When an Al atom (bonded to 3 O at 1.82 to 1.98 Å and 1 Al at 2.77 Å; 1.4 Å from the defect's centre; 2.9 Å into the amorphous Al2O3 from the interface) at an O vacancy (charge 0; 3.1 Å into the amorphous Al2O3 from the interface) in a stack of amorphous Al2O3 capped with amorphous ZrO2 is calculated with PBEsol ΔSCF on HSE06 geometries (remark: atoms' shifts narrowly missed their lab check; one small model of the interface; includes a wider rearrangement of the stack; the frozen core made Al's shifts 12% off in test molecules), the Al 2p chemical shift relative to the same atom in the absence of the defect is -0.73 eV, the contribution of initial-state effects to the aluminum 2p XPS shift compared with the same atom without the defect is -0.21 eV and the final-state term of ΔEB(Al 2p) relative to the same atom in the defect-free model is -0.52 eV.